First-principles data

Crystal  Symmetry  System  Functional  Remark  Surface formation energy [J/m²]
IrCo$_{2}$(11$\bar{2}$0)  #164  6.6 Å thick film  r2SCAN meta-GGA  doubtful: it includes the strain energy of another functional's geometry  2.50